Simulation summary

When Ag2Hg3S4 in P-1 is calculated with HSE06, the computed least direct gap is 1.37 eV.
When silver tetrathioarsenate in #31 is calculated with PBE, the computed least direct gap is 0.30 eV.